Simulation summary

Sc4AgZn2Al (C2/m, monoclinic), C2/m site ordering; r²SCAN; cell volume per atom: 19.2 Å3/atom
CdSn4Se5 (I4/m, tetragonal), +1.5% (001) biaxial strain, out-of-plane dimension fixed; optB88-vdW; calculated band-gap energy: 0.00 eV
TlNO2 (P3_121, trigonal), biaxial ε∥ = -2.4%, (0001) plane; SG4; calculated direct band gap: 1.348 eV
Ru3Ir2Si5 (C2/m, monoclinic); optB88-vdW; calculated band-gap energy: 0.00 eV
InGa2AlAs4 (Pm, monoclinic), uniaxial strain ∥ [100]: -1.5%; PBEsol; total energy per atom referenced to zero strain: 1.683 meV per atom; uniaxial stress (tension positive): -1.434 GPa
LaMnTiGe2 (I-4m2, tetragonal); optB88-vdW; net magnetic moment μ: 0.33 μ_B/atom
AgAlZrSe4 (I-4, tetragonal); r²SCAN; cell volume per atom: 28.3 Å3/atom
Sr3NiN2O (P4/mmm), on the lattice of Ba3NiN2O; HSE06; maximum local spin moment: 1.271 Bohr magnetons